Relaxed structures from a DFT study of Ge on S's site in Zn4SeS3 (P-43m)

They can include metastable forms and reference structures, such as a clean host or a free molecule. Learned potentials proposed many of the starting structures, and made any amorphous part.

A periodic cell (GeS17Se6Zn24, charge +3, atomic moments summing to 0.6 μB), relaxed in r2SCAN with forces of up to 0.16 eV/Å left:
48
Lattice="-5.4591 -5.4591 5.4591 -5.4591 5.4591 5.4591 -5.4591 0 -10.9182" pbc="T T T"
Se -5.547 0.084 -10.804
Zn -6.904 -1.4 -9.455
Zn -9.562 -1.497 -6.8
Zn -7.211 1.088 -6.561
Se -5.351 0.063 -5.566
S -8.25 2.765 -5.479
S -8.085 -2.698 -5.446
Se -10.897 -0.197 -5.122
Zn -9.104 -4.393 -4.367
Zn -6.663 -1.377 -4.097
Zn -9.47 1.49 -3.971
Ge -10.836 -1.746 -3.022
S -7.969 0.108 -2.819
S -2.723 -0.025 -2.733
S -10.907 2.771 -2.733
Zn -12.287 1.456 -1.464
Zn -9.447 4.046 -1.454
Zn -4.042 -1.42 -1.414
Zn -6.718 1.491 -1.381
Zn -8.956 -1.186 -1.259
Se -10.88 -0.109 -0.232
S -8.055 -2.785 0
Se -5.463 -0.045 -0.022
S -8.155 2.723 -0.042
Zn -12.222 -1.471 1.318
Zn -9.442 1.371 1.322
Zn -9.449 -4.061 1.394
Zn -6.82 -1.384 1.429
Zn -4.176 1.349 1.438
Zn -6.872 4.035 1.411
S -10.851 -2.726 2.651
S -13.502 -0.062 2.699
S -8.185 -0.02 2.73
S -10.833 2.678 2.66
S -5.522 -2.713 2.801
S -2.849 -0.05 2.771
S -5.507 2.683 2.803
Zn -6.907 -4.069 4.046
Zn -9.576 -1.378 4.008
Zn -12.194 1.378 4.018
Zn -7.001 1.449 4.055
Zn -4.228 4.083 4.124
S -8.353 -2.818 5.412
Se -10.908 -0.03 5.487
S -8.206 2.73 5.518
Zn -7.577 -1.188 6.672
Zn -9.647 1.489 6.858
S -8.385 0.112 8.301

A periodic cell (GeS17Se6Zn24, charge +4), relaxed in HSE06 with forces of up to 0.26 eV/Å left:
48
Lattice="-5.4591 -5.4591 5.4591 -5.4591 5.4591 5.4591 -5.4591 0 -10.9182" pbc="T T T"
Se -5.453 -0.006 -10.816
S -8.222 -0.075 -8.128
Zn -9.511 -1.461 -6.752
Zn -9.574 4 -6.785
Zn -7.143 1.055 -6.5
Se -5.348 -0.032 -5.458
S -8.081 -2.75 -5.44
S -8.244 2.682 -5.394
Se -11.007 -0.166 -5.256
Zn -9.072 -4.425 -4.298
Zn -6.711 -1.443 -4.022
Zn -9.53 1.348 -3.952
Zn -12.273 4.02 -3.952
Ge -11.926 -1.832 -3.604
S -8.111 -0.056 -2.75
S -5.455 2.568 -2.758
S -13.543 -0.155 -2.704
S -2.662 -0.038 -2.674
S -10.862 2.712 -2.686
Zn -4.003 -1.417 -1.363
Zn -12.19 1.403 -1.38
Zn -9.443 3.993 -1.374
Zn -6.828 1.335 -1.336
Zn -9.103 -1.174 -1.062
Se -10.906 -0.097 0.015
Se -5.392 -0.032 0.036
S -8.133 2.682 0.029
S -8.057 -2.816 0.072
Zn -9.423 -4.136 1.428
Zn -12.268 -1.529 1.424
Zn -6.786 -1.398 1.439
Zn -9.492 1.376 1.389
Zn -4.089 1.347 1.5
Zn -6.859 3.954 1.492
S -13.499 -0.09 2.812
S -8.157 -0.036 2.766
S -10.81 2.698 2.755
S -5.453 2.659 2.827
S -5.494 -2.703 2.869
Zn -9.704 -1.382 3.777
Zn -12.216 1.427 4.031
Zn -6.821 -4.128 4.096
Zn -6.853 1.375 4.103
Se -10.851 -0.061 5.535
S -8.138 2.696 5.536
S -8.066 -2.742 5.667
Zn -8.397 -0.435 5.892
Zn -9.652 1.653 6.903

A periodic cell (GeS17Se6Zn24, charge +3, net moment 1 μB), relaxed in HSE06 with forces of up to 0.11 eV/Å left:
48
Lattice="-5.4591 -5.4591 5.4591 -5.4591 5.4591 5.4591 -5.4591 0 -10.9182" pbc="T T T"
Zn -6.879 -1.38 -9.473
Zn -7.116 1.357 -6.653
S -8.152 -2.699 -5.451
Se -5.456 0.07 -5.51
S -8.373 2.71 -5.294
Zn -9.182 -4.372 -4.344
Zn -6.756 -1.386 -4.082
Zn -9.635 1.337 -3.916
S -8.087 0.04 -2.773
S -2.729 -0.028 -2.755
S -5.443 2.699 -2.754
S -10.958 2.751 -2.692
S -13.496 -0.258 -2.586
Ge -11.633 -1.702 -2.018
Zn -4.037 -1.409 -1.421
Zn -6.779 1.422 -1.377
Zn -12.295 1.48 -1.385
Zn -9.55 4.067 -1.389
Zn -8.968 -1.111 -1.089
Se -10.987 -0.177 -0.06
S -8.2 2.714 -0.052
Se -5.443 -0.047 -0.011
Se -0.058 0.029 0.023
S -8.091 -2.809 0.057
Zn -9.515 -4.093 1.413
Zn -6.782 -1.419 1.441
Zn -4.113 1.371 1.408
Zn -6.892 4.043 1.379
Zn -12.389 -1.517 1.508
Zn -9.383 1.456 1.459
S -8.169 -0.041 2.71
S -2.745 0.033 2.738
S -10.884 2.695 2.685
S -5.491 2.722 2.693
S -5.413 -2.762 2.763
S -13.609 -0.01 2.787
Zn -6.87 -4.088 3.99
Zn -9.553 -1.416 3.981
Zn -4.034 -1.412 4.032
Zn -6.857 1.41 4.009
Zn -12.226 1.386 4.055
Zn -4.215 3.959 4.14
S -8.279 -2.824 5.362
Se -5.421 0.018 5.41
Se -10.89 -0.062 5.462
S -8.134 2.744 5.45
Zn -7.253 -1.102 6.311
Zn -9.659 1.57 6.661

A periodic cell (GeS17Se6Zn24, charge +2), relaxed in HSE06:
48
Lattice="-5.4591 -5.4591 5.4591 -5.4591 5.4591 5.4591 -5.4591 0 -10.9182" pbc="T T T"
Zn -7.295 1.381 -6.903
Zn -9.639 4.161 -6.696
Se -5.386 0.233 -5.781
S -7.955 -2.646 -5.59
S -8.295 2.766 -5.419
Se -10.998 -0.161 -5.273
Se -11.027 -5.172 -5.071
Zn -6.65 -1.264 -4.223
Zn -8.815 -3.969 -4.016
Zn -9.57 1.37 -4.036
Ge -10.952 -3.406 -3.104
S -8.042 0.051 -2.867
S -10.883 2.778 -2.777
S -2.742 -0.014 -2.725
S -13.773 0.072 -2.576
Zn -12.171 1.385 -1.483
Zn -9.429 4.074 -1.487
Zn -4.059 -1.398 -1.383
Zn -6.8 1.454 -1.423
Zn -9.023 -1.175 -1.248
Se -10.815 -0.092 -0.128
S -8.04 -2.777 -0.018
Se -5.509 -0.013 -0.004
S -8.17 2.745 -0.039
Zn -9.444 -4.07 1.335
Zn -12.162 -1.522 1.302
Zn -9.478 1.386 1.349
Zn -6.87 4.049 1.42
Zn -6.833 -1.399 1.461
Zn -1.53 -1.404 1.5
Zn -4.248 1.408 1.478
S -10.854 2.781 2.627
S -10.828 -2.785 2.672
S -13.359 -0.118 2.71
S -8.184 0.006 2.739
S -5.552 -2.792 2.81
S -3.004 -0.104 2.766
S -5.532 2.78 2.894
Zn -9.562 -1.375 4.005
Zn -12.138 1.407 4.024
Zn -6.983 -4.06 4.118
Zn -4.191 -1.527 4.158
Zn -6.892 1.34 4.162
S -8.38 -2.774 5.482
Se -10.884 -0.02 5.499
S -8.216 2.725 5.509
Zn -7.359 -1.241 6.774
Zn -9.588 1.448 6.898

A periodic cell (GeS17Se6Zn24, charge +1, net moment 1 μB), relaxed in HSE06:
48
Lattice="-5.4591 -5.4591 5.4591 -5.4591 5.4591 5.4591 -5.4591 0 -10.9182" pbc="T T T"
Zn -6.883 -1.386 -9.487
Zn -7.219 1.478 -6.917
Zn -9.566 -1.462 -6.799
Se -5.445 0.229 -5.715
S -8.044 -2.692 -5.53
Se -10.948 -5.366 -5.355
S -8.321 2.764 -5.404
Se -10.974 -0.218 -5.236
Zn -6.737 -1.296 -4.179
Zn -9.23 -4.09 -4.149
Zn -9.565 1.359 -4.009
S -8.064 0.047 -2.803
Ge -10.778 -2.753 -2.719
S -2.738 -0.013 -2.749
S -10.911 2.75 -2.736
Zn -9.482 4.094 -1.458
Zn -4.044 -1.411 -1.405
Zn -9.202 -1.342 -1.352
Zn -12.241 1.362 -1.438
Zn -6.816 1.447 -1.406
Se -10.839 -0.066 -0.076
S -8.059 -2.764 0.03
Se -5.488 -0.029 -0.031
S -8.189 2.752 -0.033
Zn -12.252 -1.444 1.337
Zn -9.48 -4.057 1.357
Zn -6.824 -1.382 1.445
Zn -9.488 1.392 1.362
Zn -4.179 1.371 1.403
Zn -6.859 4.04 1.408
S -10.879 2.769 2.646
S -10.883 -2.747 2.681
S -2.87 -0.052 2.722
S -13.515 -0.039 2.702
S -8.179 0.007 2.743
S -5.487 -2.746 2.77
S -5.512 2.688 2.804
Zn -9.554 -1.382 4.016
Zn -12.222 1.408 4.02
Zn -6.894 -4.079 4.065
Zn -4.195 4.097 4.126
Zn -6.869 1.316 4.166
S -8.32 -2.798 5.42
Se -10.907 -0.015 5.468
S -8.186 2.721 5.488
Zn -7.253 -1.461 6.91
Zn -9.561 1.425 6.865
S -8.299 0.033 8.278

A periodic cell (GeS17Se6Zn24, net moment 2 μB), relaxed in HSE06:
48
Lattice="-5.4591 -5.4591 5.4591 -5.4591 5.4591 5.4591 -5.4591 0 -10.9182" pbc="T T T"
Zn -6.865 -1.381 -9.502
Zn -7.066 1.403 -6.87
Zn -9.56 -1.437 -6.808
S -8.095 -2.716 -5.504
Se -5.457 0.067 -5.547
Se -10.914 -5.395 -5.383
Se -10.974 -0.059 -5.395
S -8.278 2.744 -5.426
Zn -9.307 -4.057 -4.058
Zn -6.793 -1.363 -4.105
Zn -9.558 1.371 -4.043
S -8.105 0.045 -2.772
Ge -10.915 -2.739 -2.737
S -2.728 -0.011 -2.732
S -10.915 2.737 -2.737
Zn -9.299 -1.402 -1.415
Zn -4.056 -1.408 -1.405
Zn -12.273 1.373 -1.429
Zn -6.828 1.437 -1.405
Zn -9.51 4.077 -1.425
Se -10.861 -0.057 -0.071
S -8.103 -2.759 0.032
Se -5.473 -0.013 -0.018
S -8.192 2.736 -0.016
Zn -12.273 -1.44 1.342
Zn -9.501 -4.075 1.373
Zn -6.839 -1.385 1.43
Zn -9.52 1.385 1.365
Zn -4.106 1.387 1.399
Zn -6.862 4.051 1.399
S -10.889 -2.739 2.695
S -13.548 -0.057 2.724
S -2.827 -0.055 2.725
S -8.187 0.015 2.725
S -10.903 2.73 2.699
S -5.485 -2.737 2.757
S -5.475 2.729 2.752
Zn -9.538 -1.383 4.022
Zn -6.874 -4.074 4.079
Zn -12.27 1.385 4.052
Zn -6.856 1.383 4.087
Zn -4.122 4.097 4.093
S -8.273 -2.757 5.416
Se -10.904 -0.013 5.47
S -8.183 2.737 5.467
Zn -7.077 -1.405 6.869
Zn -9.549 1.438 6.855
S -8.268 0.049 8.22

A periodic cell (GeS17Se6Zn24, charge -1, net moment 1 μB), relaxed in HSE06:
48
Lattice="-5.4591 -5.4591 5.4591 -5.4591 5.4591 5.4591 -5.4591 0 -10.9182" pbc="T T T"
Zn -6.85 -1.362 -9.505
Zn -9.515 -1.396 -6.834
Zn -6.943 1.511 -6.799
S -8.08 -2.715 -5.552
Se -5.48 0.008 -5.47
S -8.291 2.746 -5.38
Zn -9.439 -3.957 -4.143
Zn -6.849 -1.391 -4.057
Zn -9.557 1.349 -4.02
S -5.465 2.718 -2.767
Ge -10.901 -2.729 -2.736
S -5.458 -2.728 -2.714
S -8.174 -0.011 -2.705
S -2.729 -0.03 -2.734
S -10.915 2.741 -2.736
Zn -6.869 -4.075 -1.407
Zn -4.064 -1.401 -1.386
Zn -12.272 1.35 -1.449
Zn -6.859 1.408 -1.42
Zn -9.524 4.1 -1.423
Zn -9.435 -1.513 -1.318
Se -16.357 -0.003 -0.008
Se -10.879 -0.006 -0.001
Se -5.469 0.004 -0.002
S -8.189 2.746 -0.02
S -8.089 -2.767 0.105
Zn -9.52 -4.091 1.385
Zn -12.316 -1.395 1.369
Zn -9.531 1.425 1.385
Zn -4.051 1.381 1.395
Zn -6.852 4.057 1.379
Zn -6.82 -1.38 1.457
S -13.627 -0.001 2.699
S -8.187 0.037 2.727
S -2.748 -0.001 2.748
S -5.459 2.724 2.705
S -5.449 -2.74 2.76
Zn -9.556 -1.38 3.997
Zn -6.855 -4.092 4.063
Zn -6.841 1.417 4.074
S -8.285 -2.769 5.346
Se -10.909 0.005 5.451
Se -5.495 -0.02 5.463
S -8.185 2.743 5.47
Zn -6.95 -1.524 6.784
Zn -9.518 1.408 6.87
S -8.201 -0.01 8.156
Zn -9.527 -1.396 9.503

A periodic cell (GeS17Se6Zn24, charge -2), relaxed in HSE06 with forces of up to 0.10 eV/Å left:
48
Lattice="-5.4591 -5.4591 5.4591 -5.4591 5.4591 5.4591 -5.4591 0 -10.9182" pbc="T T T"
Zn -6.845 -1.381 -9.523
Zn -6.838 1.381 -6.884
Zn -9.531 -1.425 -6.812
S -8.152 -2.755 -5.492
Se -5.475 -0.075 -5.401
S -8.22 2.704 -5.437
Zn -9.528 1.389 -4.054
Zn -9.537 -4.076 -4.045
Zn -12.289 -1.41 -4.049
Zn -6.912 -1.426 -4.024
Ge -10.917 -2.747 -2.734
S -5.483 -2.73 -2.68
S -2.728 -0.025 -2.734
S -8.152 0.06 -2.707
S -10.915 2.731 -2.735
Zn -6.918 -4.071 -1.392
Zn -14.922 -1.427 -1.441
Zn -9.544 -1.411 -1.418
Zn -4.074 -1.391 -1.391
Zn -12.305 1.391 -1.417
Zn -6.832 1.433 -1.413
Zn -9.528 4.08 -1.405
Se -5.46 0.011 0.01
Se -10.897 0.055 0.036
S -8.179 2.74 0.002
S -8.153 -2.724 0.061
Zn -12.301 -1.423 1.343
Zn -9.517 -4.088 1.366
Zn -6.854 -1.391 1.429
Zn -9.541 1.447 1.419
Zn -3.998 1.388 1.383
Zn -6.843 4.068 1.383
S -10.893 -2.731 2.697
S -13.594 -0.074 2.723
S -2.781 -0.075 2.725
S -8.188 0.04 2.727
S -5.431 2.73 2.67
S -5.484 -2.73 2.754
Zn -9.525 -1.391 4.023
Zn -6.832 1.448 4.032
Zn -6.859 -4.086 4.086
S -8.223 -2.722 5.389
Se -10.915 0.012 5.443
Se -5.476 0.053 5.41
S -8.196 2.741 5.446
Se -5.441 5.386 5.393
Zn -9.543 1.434 6.865
S -8.224 0.057 8.156

A periodic cell (GeS17Se6Zn24, charge -1, net moment 1 μB), relaxed in HSE06:
48
Lattice="-5.4591 -5.4591 5.4591 -5.4591 5.4591 5.4591 -5.4591 0 -10.9182" pbc="T T T"
Zn -6.851 -1.374 -9.516
Zn -6.974 1.514 -6.863
Zn -9.523 -1.404 -6.827
S -8.091 -2.716 -5.549
Se -5.496 0.033 -5.505
Se -10.957 -0.045 -5.418
S -8.28 2.747 -5.399
Zn -9.455 -4.003 -4.157
Zn -6.856 -1.379 -4.073
Zn -9.543 1.354 -4.025
Ge -10.828 -2.728 -2.738
S -5.466 -2.706 -2.709
S -8.162 0.006 -2.708
S -2.738 -0.019 -2.745
S -10.91 2.74 -2.744
Zn -6.887 -4.064 -1.416
Zn -4.057 -1.399 -1.388
Zn -12.265 1.365 -1.439
Zn -6.857 1.422 -1.419
Zn -9.523 4.098 -1.423
Zn -9.453 -1.46 -1.312
Se -10.876 0.022 0.023
Se -5.475 -0.003 -0.012
S -8.189 2.752 -0.015
S -8.096 -2.749 0.095
Zn -9.522 -4.081 1.367
Zn -12.303 -1.401 1.366
Zn -9.527 1.445 1.408
Zn -4.059 1.37 1.384
Zn -6.85 4.057 1.389
Zn -6.827 -1.379 1.455
S -10.912 -2.738 2.696
S -13.622 -0.021 2.693
S -8.189 0.039 2.733
S -2.761 -0.017 2.736
S -5.46 2.707 2.707
S -5.455 -2.738 2.757
Zn -9.552 -1.377 4.008
Zn -4.065 4.052 4.032
Zn -6.858 -4.094 4.058
Zn -6.833 1.394 4.087
S -8.279 -2.774 5.359
Se -10.922 0.009 5.446
Se -5.444 5.43 5.429
S -8.186 2.726 5.469
Zn -6.981 -1.531 6.836
Zn -9.527 1.405 6.867
S -8.2 0.006 8.167

A periodic cell (GeS17Se6Zn24, charge +2, net moment 2 μB), relaxed in HSE06:
48
Lattice="-5.4591 -5.4591 5.4591 -5.4591 5.4591 5.4591 -5.4591 0 -10.9182" pbc="T T T"
Zn -7.091 1.206 -6.721
S -8.045 -2.666 -5.543
Se -5.404 0.044 -5.505
S -8.221 2.762 -5.451
Se -10.934 -0.009 -5.418
Se -11.01 -5.232 -5.223
Zn -8.957 -4.234 -4.232
Zn -6.74 -1.376 -4.067
Zn -9.54 1.411 -4.05
Ge -11.195 -3.324 -3.334
S -8.116 0.037 -2.797
S -10.88 2.777 -2.758
S -13.685 0.033 -2.674
S -2.731 -0.012 -2.713
Zn -12.219 1.409 -1.481
Zn -14.995 -1.36 -1.364
Zn -4.059 -1.379 -1.365
Zn -6.812 1.442 -1.398
Zn -9.485 4.051 -1.398
Zn -9.096 -1.087 -1.111
S -8.119 -2.765 0.016
Se -10.904 -0.024 -0.043
Se -5.489 0 0.013
S -8.175 2.727 -0.005
Zn -9.482 -4.063 1.414
Zn -12.221 -1.485 1.376
Zn -9.499 1.408 1.396
Zn -4.177 1.431 1.441
Zn -6.872 4.069 1.404
Zn -6.83 -1.392 1.451
Zn -1.47 -1.419 1.465
S -10.867 -2.75 2.718
S -8.18 0.017 2.73
S -2.872 -0.046 2.736
S -10.874 2.74 2.727
S -5.49 -2.762 2.767
S -13.485 -0.087 2.771
S -5.495 2.795 2.817
Zn -6.95 -4.019 4.044
Zn -9.564 -1.335 4.016
Zn -4.147 -1.455 4.103
Zn -12.214 1.41 4.07
Zn -6.885 1.409 4.091
S -8.329 -2.744 5.43
Se -10.904 -0.002 5.496
S -8.195 2.742 5.488
Zn -7.124 -1.259 6.687
Zn -9.546 1.428 6.867

A periodic cell (GeS17Se6Zn24, charge +1, net moment 3 μB), relaxed in HSE06:
48
Lattice="-5.4591 -5.4591 5.4591 -5.4591 5.4591 5.4591 -5.4591 0 -10.9182" pbc="T T T"
Zn -7.03 1.243 -6.715
S -8.15 -2.71 -5.483
Se -10.903 0.007 -5.468
Se -5.422 -0.005 -5.467
S -8.223 2.747 -5.446
Zn -9.342 -4.216 -4.214
Zn -6.818 -1.407 -4.056
Zn -9.538 1.404 -4.039
S -8.145 0.025 -2.761
Ge -10.916 -2.726 -2.735
S -2.728 -0.009 -2.734
S -10.917 2.74 -2.734
Zn -6.819 -4.061 -1.405
Zn -4.053 -1.397 -1.398
Zn -12.296 1.404 -1.429
Zn -6.828 1.418 -1.391
Zn -9.502 4.042 -1.411
Zn -9.331 -1.249 -1.255
S -8.144 -2.75 0.015
Se -10.931 0.008 -0.001
Se -5.461 -0.01 -0.009
Se -0.034 -0.004 -0.001
S -8.183 2.724 -0.009
Zn -9.498 -4.06 1.407
Zn -12.288 -1.432 1.394
Zn -6.841 -1.382 1.417
Zn -9.502 1.407 1.399
Zn -4.096 1.397 1.396
Zn -6.863 4.061 1.39
S -10.902 -2.739 2.716
S -5.475 -2.738 2.733
S -13.603 -0.028 2.738
S -8.188 0.002 2.727
S -2.77 -0.028 2.712
S -10.899 2.726 2.725
S -5.473 2.726 2.725
Zn -6.876 -4.06 4.044
Zn -9.537 -1.384 4.035
Zn -4.097 4.052 4.048
Zn -4.088 -1.432 4.055
Zn -6.874 1.408 4.053
S -8.229 -2.75 5.434
Se -10.914 -0.008 5.459
S -8.194 2.724 5.46
Zn -7.044 -1.249 6.706
Zn -9.549 1.419 6.843
Zn -6.872 4.042 6.861
S -8.231 0.025 8.21

A periodic cell (GeS17Se6Zn24, charge +4), relaxed in DD-RSH-CAM with forces of up to 0.12 eV/Å left:
48
Lattice="-5.4591 -5.4591 5.4591 -5.4591 5.4591 5.4591 -5.4591 0 -10.9182" pbc="T T T"
Se -5.47 0.002 -10.794
S -8.223 -0.075 -8.145
Zn -9.498 -1.47 -6.756
Zn -9.563 4.065 -6.793
Zn -7.119 1.082 -6.538
Se -5.347 -0.025 -5.47
S -8.086 -2.769 -5.441
S -8.251 2.696 -5.421
Se -10.999 -0.175 -5.246
Zn -9.096 -4.414 -4.259
Zn -6.706 -1.455 -4.043
Zn -9.517 1.361 -3.953
Zn -12.269 3.988 -3.939
Ge -12.028 -1.828 -3.593
S -13.572 -0.111 -2.768
S -8.119 -0.077 -2.766
S -5.47 2.536 -2.766
S -10.862 2.689 -2.668
S -2.666 -0.049 -2.633
Zn -12.214 1.353 -1.392
Zn -9.441 3.973 -1.358
Zn -4.011 -1.451 -1.346
Zn -6.834 1.3 -1.336
Zn -9.119 -1.203 -1.08
Se -10.903 -0.114 0.02
S -8.133 2.653 0.049
S -8.059 -2.818 0.091
Se -5.401 -0.057 0.058
Zn -9.412 -4.158 1.439
Zn -12.276 -1.54 1.424
Zn -9.503 1.361 1.414
Zn -6.795 -1.414 1.483
Zn -4.067 1.357 1.459
Zn -6.872 3.991 1.469
S -13.502 -0.105 2.826
S -10.826 2.687 2.766
S -5.4 2.723 2.769
S -5.503 -2.718 2.904
S -8.156 -0.041 2.855
Zn -9.752 -1.434 3.833
Zn -6.741 1.459 4.042
Zn -12.212 1.4 4.067
Zn -6.869 -4.093 4.165
Se -10.841 -0.056 5.536
S -8.117 -2.652 5.634
Zn -8.187 -0.192 5.618
S -8.137 2.618 5.554
Zn -9.669 1.567 6.978

A periodic cell (GeS17Se6Zn24, charge +3, net moment 1 μB), relaxed in DD-RSH-CAM:
48
Lattice="-5.4591 -5.4591 5.4591 -5.4591 5.4591 5.4591 -5.4591 0 -10.9182" pbc="T T T"
Zn -6.883 -1.381 -9.481
Zn -7.111 1.372 -6.662
Se -5.458 0.074 -5.526
S -8.161 -2.685 -5.439
S -8.384 2.72 -5.295
Zn -9.213 -4.334 -4.306
Zn -6.746 -1.384 -4.083
Zn -9.641 1.333 -3.914
S -8.083 0.039 -2.781
S -2.733 -0.035 -2.76
S -5.441 2.7 -2.764
S -10.963 2.755 -2.694
S -13.491 -0.256 -2.577
Ge -11.622 -1.676 -2.034
Zn -4.033 -1.418 -1.416
Zn -6.774 1.42 -1.385
Zn -12.305 1.495 -1.374
Zn -9.547 4.063 -1.391
Zn -8.955 -1.114 -1.09
Se -10.992 -0.178 -0.059
S -8.199 2.704 -0.056
Se -5.455 -0.057 -0.014
Se -0.055 0.043 0.039
S -8.084 -2.814 0.061
Zn -9.516 -4.096 1.407
Zn -9.394 1.442 1.447
Zn -4.115 1.364 1.402
Zn -6.895 4.043 1.367
Zn -12.402 -1.513 1.514
Zn -6.776 -1.433 1.452
S -8.168 -0.042 2.708
S -2.738 0.038 2.735
S -10.879 2.69 2.687
S -5.49 2.726 2.68
S -5.403 -2.773 2.776
S -13.615 -0.002 2.795
Zn -6.872 -4.098 3.991
Zn -9.55 -1.423 3.976
Zn -4.031 -1.403 4.033
Zn -6.846 1.406 4.001
Zn -12.218 1.383 4.061
Zn -4.23 3.967 4.143
S -8.28 -2.835 5.358
Se -5.424 0.014 5.414
S -8.13 2.724 5.449
Se -10.871 -0.063 5.465
Zn -7.268 -1.095 6.294
Zn -9.637 1.551 6.686

A periodic cell (GeS17Se6Zn24, charge +2), relaxed in DD-RSH-CAM:
48
Lattice="-5.4591 -5.4591 5.4591 -5.4591 5.4591 5.4591 -5.4591 0 -10.9182" pbc="T T T"
Zn -7.341 1.41 -6.912
Zn -9.67 4.194 -6.667
Se -5.383 0.281 -5.844
S -7.941 -2.631 -5.599
S -8.321 2.785 -5.408
Se -11.016 -0.196 -5.235
Se -11.009 -5.118 -5.02
Zn -6.624 -1.235 -4.257
Zn -8.77 -3.971 -4.014
Zn -9.578 1.36 -4.038
Ge -10.922 -3.355 -3.064
S -8.03 0.05 -2.888
S -10.885 2.786 -2.784
S -2.741 -0.018 -2.723
S -13.786 0.076 -2.558
Zn -12.164 1.381 -1.488
Zn -9.425 4.081 -1.5
Zn -4.062 -1.408 -1.387
Zn -6.808 1.453 -1.428
Zn -9.032 -1.232 -1.312
Se -10.802 -0.12 -0.16
S -8.028 -2.785 -0.022
Se -5.518 -0.02 -0.013
S -8.176 2.749 -0.042
Zn -9.436 -4.078 1.324
Zn -12.146 -1.536 1.289
Zn -9.482 1.37 1.334
Zn -6.868 4.04 1.424
Zn -6.838 -1.401 1.461
Zn -1.532 -1.384 1.509
Zn -4.271 1.41 1.473
S -10.856 2.782 2.604
S -10.82 -2.798 2.668
S -13.33 -0.13 2.711
S -8.184 0.01 2.741
S -5.56 -2.799 2.814
S -3.026 -0.1 2.765
S -5.535 2.78 2.916
Zn -9.562 -1.376 4.002
Zn -12.122 1.404 4.026
Zn -6.991 -4.061 4.132
Zn -4.204 -1.531 4.169
Zn -6.884 1.321 4.183
S -8.398 -2.781 5.482
Se -10.876 -0.025 5.508
S -8.207 2.732 5.515
Zn -7.367 -1.299 6.839
Zn -9.582 1.452 6.902

A periodic cell (GeS17Se6Zn24, charge +1, net moment 1 μB), relaxed in DD-RSH-CAM:
48
Lattice="-5.4591 -5.4591 5.4591 -5.4591 5.4591 5.4591 -5.4591 0 -10.9182" pbc="T T T"
Zn -6.889 -1.379 -9.471
Zn -7.257 1.48 -6.933
Zn -9.573 -1.477 -6.784
Se -5.43 0.263 -5.756
S -8.023 -2.693 -5.53
S -8.342 2.768 -5.41
Se -10.963 -5.346 -5.335
Se -10.974 -0.239 -5.207
Zn -9.199 -4.108 -4.158
Zn -6.719 -1.269 -4.204
Zn -9.568 1.357 -4.005
S -2.741 -0.018 -2.752
S -8.046 0.06 -2.809
Ge -10.772 -2.76 -2.71
S -10.911 2.751 -2.737
Zn -9.476 4.101 -1.475
Zn -4.038 -1.426 -1.409
Zn -9.17 -1.324 -1.351
Zn -12.233 1.356 -1.445
Zn -6.815 1.468 -1.409
Se -10.828 -0.07 -0.081
S -8.047 -2.762 0.029
Se -5.503 -0.042 -0.047
S -8.201 2.759 -0.035
Zn -12.243 -1.464 1.319
Zn -9.474 -4.055 1.351
Zn -9.49 1.391 1.367
Zn -4.199 1.364 1.395
Zn -6.859 4.027 1.414
Zn -6.825 -1.386 1.456
S -10.886 2.78 2.632
S -10.87 -2.746 2.674
S -2.903 -0.059 2.724
S -13.485 -0.047 2.691
S -8.177 0.008 2.748
S -5.491 -2.75 2.779
S -5.514 2.678 2.817
Zn -9.55 -1.384 4.015
Zn -12.213 1.413 4.015
Zn -6.906 -4.077 4.065
Zn -4.221 4.111 4.137
Zn -6.859 1.297 4.186
S -8.333 -2.803 5.425
Se -10.903 -0.02 5.476
S -8.175 2.722 5.495
Zn -7.282 -1.469 6.929
Zn -9.562 1.434 6.869
S -8.315 0.039 8.29

A periodic cell (GeS17Se6Zn24, net moment 2 μB), relaxed in DD-RSH-CAM:
48
Lattice="-5.4591 -5.4591 5.4591 -5.4591 5.4591 5.4591 -5.4591 0 -10.9182" pbc="T T T"
Zn -6.864 -1.381 -9.504
Zn -7.085 1.396 -6.865
Zn -9.565 -1.44 -6.804
Se -5.46 0.074 -5.555
S -8.086 -2.712 -5.51
Se -10.911 -5.387 -5.375
Se -10.98 -0.065 -5.389
S -8.287 2.748 -5.421
Zn -9.287 -4.064 -4.065
Zn -6.787 -1.359 -4.108
Zn -9.563 1.368 -4.041
S -8.097 0.053 -2.776
Ge -10.915 -2.739 -2.737
S -2.728 -0.014 -2.732
S -10.915 2.74 -2.737
Zn -9.279 -1.397 -1.409
Zn -4.057 -1.408 -1.405
Zn -12.268 1.37 -1.431
Zn -6.826 1.441 -1.401
Zn -9.511 4.078 -1.423
Se -10.855 -0.063 -0.077
S -8.096 -2.763 0.041
Se -5.473 -0.013 -0.02
S -8.194 2.738 -0.013
Zn -12.268 -1.443 1.338
Zn -9.502 -4.079 1.373
Zn -6.837 -1.381 1.433
Zn -9.524 1.383 1.363
Zn -4.107 1.387 1.397
Zn -6.86 4.05 1.399
S -10.887 -2.74 2.694
S -13.54 -0.066 2.728
S -2.835 -0.064 2.721
S -8.187 0.02 2.725
S -10.903 2.73 2.698
S -5.487 -2.738 2.758
S -5.474 2.728 2.753
Zn -9.54 -1.379 4.019
Zn -6.873 -4.078 4.079
Zn -12.269 1.384 4.053
Zn -6.853 1.382 4.09
Zn -4.127 4.101 4.096
S -8.279 -2.761 5.407
Se -10.904 -0.013 5.472
S -8.18 2.739 5.465
Zn -7.097 -1.399 6.864
Zn -9.552 1.442 6.851
S -8.277 0.057 8.224
